Calculated properties

r²SCAN+rVV10 gives Ca4SnSe5 (space group C2/m, no. 12) a valence-band separation Ev1 − Ev2 of 0.83 eV.
r²SCAN gives Ni8P2S (space group C2/m) a dNN(Ni–P) of 2.14 Å and a dNN(Ni–S) of 2.25 Å.
r²SCAN+U gives AgNiP4O12 (space group C2/c, no. 15) a bulk modulus B0 of 57 GPa.
r²SCAN predicts that ScZr3Ir2 (space group Pmc21, no. 26) has an optical reflectivity R at 450 nm of 44 %, an optical reflectivity R at 550 nm of 46 %, an optical reflectivity R at 633 nm of 49 % and an optical reflectivity R at 650 nm of 50 %.
r²SCAN gives Ca2PdIn3 (space group Pmm2) a Ca 3d PDOS at EF (states/eV/Ca atom) of 0.30, a Pd 4d PDOS at EF (states/eV/Pd atom) of 0.20, an In 5s PDOS at EF (states/eV/In atom) of 0.033 and an In 5p PDOS at EF (states/eV/In atom) of 0.44.
r²SCAN gives Ba6Sc2Al4O15 (space group P2/c, no. 13) a C44 of 65.8 GPa, a C55 of 75.9 GPa, a C66 of 70.0 GPa, a C15 of 6.0 GPa, a C25 of 0.4 GPa and a C35 of -5.5 GPa.
r²SCAN gives Rh3Zn2 (space group P4/mmm, no. 123) a Rh 4d PDOS per atom integrated over occupied states of 8.5, a band center ε_4d − EF of occupied Rh states of -2.34 eV, a Zn 3d PDOS per atom integrated over occupied states of 10 and a band center ε_3d − EF of occupied Zn states of -6.88 eV.
r²SCAN gives CaCuIrO5 (space group P1, no. 1) a magnetization M of 0.12 μB per atom.
r²SCAN+rVV10 shifted to the HSE06 gap gives K5AsS4F2 (space group Amm2, no. 38) a lowest photon energy with direct absorption coefficient α_dir ≥ 1 μm⁻¹ of 3.53 eV, a theoretical optical absorption onset relative to Eg of 0.35 eV, a lowest photon energy with direct absorption coefficient α_dir ≥ 10 μm⁻¹ of 4.22 eV, an absorption coefficient at 589 nm from direct transitions of 0.00 per μm and a photovoltaic efficiency limit of a 0.5 μm film from direct optical transitions of 1.3 %.
r²SCAN predicts that Y3Mg3RhPt2 (space group P-62m) has a reflection dip wavelength λ_dip of 460 nm and a reflectivity at the dip of 46 %.
r²SCAN gives CoGeTe (space group Pbca, no. 61) a G-modulus of 87.0 GPa, a Young's modulus (Y) of 207 GPa, a ν of 0.19, a density ρ of 8.08 g/cc, an inverse volume compressibility of 111 GPa and an elastic anisotropy index Aᵁ of 0.10.
r²SCAN+U predicts that ScCr2VO6 (space group R3) has a cell volume per atom of 10.3 Å^3/atom.